First-principles data

We ran r2SCAN+rVV10 on the etch step (*NH)Si(CH3)3 + HF(g) → *NH2 + SiF(CH3)3(g) (HF breaking the last Si-N back bond) on SiO2(101) surface in the α-cristobalite phase with a silanol number of 4.9 OH/nm² (single silanols) (supercell cross-section 1.63 nm²) and found that its pre-reaction highest occupied energy level of the slab with respect to vacuum is -6.78 eV, its lowest unoccupied level of the slab relative to the vacuum level before reaction is -1.37 eV, its vacuum-referenced energy of the slab's highest occupied state after reaction and desorption of any volatile product is -7.46 eV and its E_LUMO of the reacted slab (E_vac = 0, any gas product removed) is -1.42 eV.

When the reaction O-H* + O-AlMe(OiPr)* → (O)2Al(OiPr)* + CH4 (later ligand exchange; following O-H* + AlMe2(OiPr) → O-AlMe(OiPr)* + CH4; the grafted Al is bonded to one O and one OH of the surface) on OH- and H-passivated Si(100)-2×1 with one of each per dimer, lined up on opposite sides of the dimer row (slab area 1.18 nm² per cell) is calculated with r2SCAN+rVV10 (remark: its k-points omit Γ, so the gap may be too wide), the vacuum-aligned highest occupied eigenvalue of the initial slab is -5.44 eV, the slab LUMO energy relative to vacuum before the reaction step is -3.90 eV, the vacuum-referenced highest occupied level of the reacted slab once any volatile product has desorbed is -4.83 eV and the post-reaction slab LUMO (vs. vacuum, any volatile product removed) is -3.30 eV.